Computed values

| Formula | System | Functional | Remark | Result |
|---|---|---|---|---|
| N in place of Si at the interface of NiSi2(111) on Si(111), type A | 1.95×10¹⁴ per cm² | HSE06 | another sort of site lies lower; an idealized interface; the same calculation in r2SCAN failed its lab check | impurity energy at the interface relative to the Si interior -0.87 eV; impurity segregation energy (interface minus bulk NiSi₂) -1.27 eV; partition energy ΔE_part (NiSi₂ − Si) 0.40 eV; ΔSBH for electrons (doped − undoped) -0.06 eV |
| Sb segregated on the Si site at the C49-TiSi₂(021)/Si(110) contact interface | 0.6×10¹⁴/cm² | r²SCAN | the contact is strongly strained; the reference site may not be converged; an idealized interface; this method failed its lab check | impurity energy at the interface relative to the Si interior -1.40 eV; energy change on moving the dopant from bulk C49-TiSi₂ to the interface -1.52 eV |
| Mn substituting for Al, Ga or In at the In₀.₅Al₀.₅P/In₀.₅Ga₀.₅P(001) interface | 1.55×10¹⁴/cm² | HSE06 | - | impurity segregation energy (interface minus bulk In₀.₅Ga₀.₅P) 0.01 eV; impurity segregation energy (interface minus bulk In₀.₅Al₀.₅P) -0.08 eV; solute energy within In₀.₅Al₀.₅P referenced to that within In₀.₅Ga₀.₅P 0.09 eV |
| TiN(001)/InP(001) heterojunction with Sn replacing In at the interface | 0.72×10¹⁴/cm² | r²SCAN | the reference site may not be converged; an idealized interface; this method failed its lab check on Si and Ge | impurity segregation energy (interface minus bulk InP) -0.43 eV |